Computed values

According to DFT-r2SCAN, Na2PtF6 (P42/mnm) has a m_e* of 4.70 mₑ. According to DFT-r2SCAN, KLaZrO4 (P-42_1m) has a m_e* of 0.87 mₑ.